Calculated properties

* monoclinic HfO2 [P21/c], Os on Hf's site, net spin 0 μB at charge -2 and 1 μB at charge -3: HISS (remark: one charge is never the lowest (negative U)) mass-weighted displacement ΔQ between the charge states (-2/-3) 17.52 amu^½ Å, largest displacement of an atom between the charge states (-2/-3) 1.21 Å